Calculated properties

crystal	space group	case	theory	remark	result
alpha-quartz silicon(IV) oxide	-	As atom occupying a Si lattice site neighboring a vacancy on the O sublattice (As_Si–V_O), charge 0, spin 1/2, about C1 symmetry, nucleus: O with 2 Si at 1.62 to 1.63 Å, 1.63 Å from the atom with the most spin	DFT-HSE06	-	principal component of A(¹⁷O) with the smallest absolute value -65.2 MHz; ¹⁷O principal hyperfine coupling constant (middle by magnitude) -66.1 MHz; largest-magnitude principal value of the ¹⁷O hyperfine tensor -82.9 MHz; core-polarization contribution to the ¹⁷O isotropic hyperfine coupling constant 2.95 MHz
interstitial hydrogen close to the interface of a HfO2/SiO2 bilayer on (001)-oriented Si0.75Ge0.25 biaxially strained to the Si lattice constant	-	in Si0.75Ge0.25, 0.4 Å from the lower Si0.75Ge0.25(001)/SiO2 interface (no. 4), bonded to 2 Si for q = +1 and 1 Si for q = -1	DFT-HSE06	one site in one model; a metastable level; this method missed its lab check	0/-1 CTL relative to the Si0.75Ge0.25 VBM 0.15 eV; (0/-1) charge transition level below the CBM of Si0.75Ge0.25 0.76 eV; 0/-1 trap level above the valence band edge of amorphous HfO2 3.66 eV; E_C − E_t (0/-1, a-HfO2) 1.90 eV; 0/-1 trap level above the valence band edge of amorphous SiO2 4.23 eV; E_C − E_t (0/-1, a-SiO2) 3.25 eV
amorphous MgSiO3	-	reaction Si-O + H2O → Si-OH + H-O of one molecule with one Si-O bond, at one 1.55 Å bond picked for a low transition state, with the attacked Si bonded to 4 O, and the leaving O to 1 Si and 1 Mg at an angle of 151° to the bond	rev-vdW-DF2 on r2SCAN+rVV10 geometries	the same calculation in r2SCAN+rVV10 missed its lab check on reaction energies; a learned potential made the glass; other bonds change too; the search is unsure in glasses with a metal; the attacked bond doesn't fully break	reaction energy relative to the gas-phase molecule and the pristine glass (negative = exothermic) -0.24 eV
cubic AsIn4P3	P-43m	Ru interstitial (Ru_i), ordered phase of the alloy	r2SCAN+rVV10 with HSE06 band edges	a lower state may be missing; such peaks were too low in GaN	luminescence band maximum for radiative capture of a hole by the defect with charge 0 0.43 eV